Simulation summary

monoclinic Ni₂AlP(001) (space group P2₁/c), 7.8 Å film; DFT-r2SCAN; surface energy per unit area 2.04 J m⁻²
monoclinic Y₄N₂S₂Se(010) (space group C2/m), 5.7 Å film; PET-MAD-S 1.6+D3(BJ) (machine-learned potential); surface energy per unit area 1.47 J m⁻²
tetragonal GdRu₄Sn₆(001) (space group I4̄2m), 9.8 Å film; DFT-PBEsol; surface energy per unit area 1.61 J m⁻²
tetragonal TaNb₄Mn₅(101) (space group P4/mmm), 11.9 Å film; DFT-HSE06 (remark: doubtful: it includes the strain energy of another functional's geometry); surface energy per unit area 3.65 J m⁻²
rhombohedral sodium azide(101̄0), 7.4 Å film; DFT-HSE06; surface energy per unit area 0.42 J m⁻²
Ba8AuIn2 (space group C2/m), (001) surface, 22.7 Å film; vdW-DF2 (remark: doubtful: it includes the strain energy of another functional's geometry); surface energy per unit area 0.69 J m⁻²
rhombohedral ScIr₂Ga₄(0001) (space group R3̄m), 20.7 Å film; r²SCAN+D3(BJ)+SOC; surface energy per unit area 1.79 J m⁻²
rhombohedral Hg₂Zn₃Se₄Te(010) (space group R3m), 6.3 Å film; DFT-PBEsol; surface energy per unit area 0.29 J m⁻²